[ωB97M-V/SMD//B3LYP-D4 with no outer waters] [Au(C3H4N2)2]+ in water, linear, singlet, ligand bound by 2 ring N, protonated at ring N ×2; ligand, in any protonation state: imidazole: HOMO level = -9.435 eV, energy of the lowest unoccupied molecular orbital (which may be diffuse) = 1.061 eV, ΔE_solv (continuum model) = -196.9 kJ/mol, total dipole moment (COM origin) = 2.74 D
[ωB97M-V/SMD//B3LYP-D4 with no outer waters] [Ti(C10H14N2O8)(H2O)2]²⁺(aq), dodecahedral, singlet, ligand bound by 2 amine N and 4 carboxyl O, protonated at carboxyl O ×2; ligand, in any protonation state: ethylenediaminetetraacetate: HOMO level = -10.872 eV, energy of the lowest unoccupied molecular orbital (which may be diffuse) = -1.374 eV, ΔE_solv (continuum model) = -899.3 kJ/mol, total dipole moment (COM origin) = 21.91 D
[ωB97M-V/SMD//B3LYP-D4 with no outer waters] [Sn(C6H5O7)(OH)2(H2O)]⁻(aq), octahedral, singlet, ligand bound by 1 alcohol O and 2 carboxyl O, protonated at carboxyl O; ligand, in any protonation state: citrate: HOMO level = -9.867 eV, energy of the lowest unoccupied molecular orbital (which may be diffuse) = 0.384 eV, ΔE_solv (continuum model) = -333.8 kJ/mol, total dipole moment (COM origin) = 12.67 D
[ωB97M-V/SMD//B3LYP-D4 with no outer waters] aqueous [Ni(HO2)(H2O)5]²⁺, octahedral, quartet, ligand bound by 1 O, protonated at O; ligand, in any protonation state: peroxide (remark: a ligand is largely a radical, so the oxidation state is only formal): HOMO level = -11.223 eV, energy of the lowest unoccupied molecular orbital (which may be diffuse) = -1.468 eV, ΔE_solv (continuum model) = -947.4 kJ/mol, total dipole moment (COM origin) = 9.61 D
[ωB97M-V/SMD//B3LYP-D4 with no outer waters] [Ga(C3H4N2)2(OH)(H2O)3]²⁺(aq), octahedral, singlet, ligand bound by 2 ring N, protonated at ring N ×2; ligand, in any protonation state: pyrazole: HOMO level = -10.114 eV, energy of the lowest unoccupied molecular orbital (which may be diffuse) = 0.382 eV, ΔE_solv (continuum model) = -802.5 kJ/mol, total dipole moment (COM origin) = 9.70 D
[ωB97M-V/SMD//B3LYP-D4 with no outer waters] aqueous [Mn(C2H3O2)(H2O)5]²⁺, octahedral, quintet, ligand bound by 1 carboxyl O; ligand, in any protonation state: acetate: HOMO level = -11.098 eV, energy of the lowest unoccupied molecular orbital (which may be diffuse) = -2.199 eV, ΔE_solv (continuum model) = -944.7 kJ/mol, total dipole moment (COM origin) = 15.90 D
[ωB97M-V/SMD//B3LYP-D4 with no outer waters] aqueous [Mo(C6H6O7)(OH)2(H2O)], distorted octahedral, triplet, ligand bound by 1 alcohol OH and 2 carboxyl O, protonated at carboxyl O and coordinated alcohol O; ligand, in any protonation state: citrate: HOMO level = -8.802 eV, energy of the lowest unoccupied molecular orbital (which may be diffuse) = -0.017 eV, ΔE_solv (continuum model) = -242.5 kJ/mol, molecular electric dipole moment = 18.96 D
[ωB97M-V/SMD//B3LYP-D4 with no outer waters] [TeO2F2]²⁻ dissolved in water, seesaw, singlet: HOMO level = -9.082 eV, energy of the lowest unoccupied molecular orbital (which may be diffuse) = 0.935 eV, ΔE_solv (continuum model) = -942.6 kJ/mol, total dipole moment (COM origin) = 8.18 D